Computed values

## gaseous InHCl2, name: dichlorohydridoindium
ωB97X-D3(BJ) results
ZPE: 0.229 eV

## alpha-quartz GeO2, arsenic atom occupying a germanium lattice site
DD-RSH-CAM results
remark: this method missed its lab check
highest thermodynamically stable charge state: 1 e
q_min (lowest stable charge state): -1 e

## single interstitial Ta atom in a-W2N, inserted into the largest voids, then relaxed, average over sites
PBEsol on r2SCAN geometries results
remark: the same calculation in r2SCAN missed its lab check; a learned potential made the glass; the glass settled further at some sites; a lower path may be missing; some hops end in hardly any well; other atoms move most in some hops; single hops understate the barrier to diffusion
minimum migration energy for one hop: 1.77 eV
E_sol at the saddle point of the easiest hop, referenced to bulk Ta: 1.06 eV

## bare Mo(110), reaction [C4H9S]* + Mo(PhEt)2 → [C4H9S]Mo(PhEt)* + PhEt (Mo(PhEt)2 = bis(ethylbenzene)molybdenum) at a full inhibitor layer of butanethiol (bound by BuSH → C4H9S* + ½ H2; 5.9 per nm²), less one molecule per cell,, 1.54 nm² cell, gas at 10 Pa
transition-state theory on r2SCAN+rVV10 results
remark: not checked against measurements; from a constrained structure, not a true saddle; its electronic state is in doubt; with estimated vibrations
log10 A (s⁻¹), reaction from the adsorbed state, 250 °C: 12.5
decadic logarithm of the rate coefficient in s⁻¹ for reaction out of the adsorbed state at 250 °C: -38.5

## pristine RuAl(110), surface Ru atom (bonded to H, 6 Al and 4 Ru; level with the adsorbate-free surface's top heavy atom) beside reacted (benzene)(1,3-cyclohexadiene)ruthenium (split into C12H13Ru (on Al and Ru) and H (on Ru)), surface coverage 1.00 nm⁻²
RPBE ΔSCF on r2SCAN+rVV10 geometries results
remark: its lab check passed, but had no case like this; its calibration, in a metal, may not carry over; other products may be lower
Ru 3d5/2 binding energy (referenced to the Fermi level, calibrated to one measured line): 278.65 eV

## amorphous SiO2 with 4.1 OH per nm², reaction O-H* + O-Hf(NEtMe)3* → (O)2Hf(NEtMe)2* + HNEtMe (later ligand exchange; following O-H* + Hf(NEtMe)4 → O-Hf(NEtMe)3* + HNEtMe; the grafted Hf is bonded to one O of the surface), 1.45 nm² cell
r2SCAN+rVV10 results
remark: may be largely strain; one patch of a glass that a learned potential made
zero-point vibrational contribution to the energy of reaction to the separated products: -0.01 eV

## InGaZnO4 in the amorphous state, O atom (bonded to 1 Ga and 3 Zn; 3.76 Å from the defect) at an O vacancy (charge 0; the missing O was bonded to 1 In, 1 Ga and 2 Zn; nearest metals Ga at 1.5 Å, Zn at 1.7 Å, In at 2.3 Å, Zn at 2.6 Å and Zn at 3.3 Å)
r²SCAN results
remark: such values missed their lab check; a learned potential made the glass
¹⁷O quadrupole coupling constant (C_Q): 2.26 MHz
electric-field-gradient (EFG) asymmetry η: 0.57

## the gas-phase dissociation BuPO3H2⁺ (rearranged) → CH3CH2CH2CH2P(O)OH⁺ + OH, parent molecule: butylphosphonic acid
ωB97M-V//ωB97X-D3(BJ) results
remark: not checked against measurements
D(0 K): 3.60 eV